Task: estimate the r2SCAN meta-GGA result for substitutional Sc on the Ga site at a perfect basal ⟨a⟩ screw dislocation in GaN (P6₃mc) (Burgers vector 1/3⟨11-20⟩, line along ⟨11-20⟩, core structure: shuffle set, in the middle of a six-membered ring, one defect per 12.7 Å of line).
Answer: nearest-neighbor distance of Sc in bulk, q = 0 2.06 Å, Lowdin charge of Sc, bulk defect in charge state 0 1.21 e and ΔV_rel (bulk, q = 0) 5.7 Å³